Calculated properties

planar-constrained hexagonal h-GaN with 33.3% of the cations replaced by Lu (-3% biaxial strain relative to the wurtzite phase's (0001) plane, one Ga32Lu16N48 SQS cell) was studied in DFT (r2SCAN) (remark: not checked against measurements), where its energy relative to the wurtzite film equals 449.1 meV per formula unit.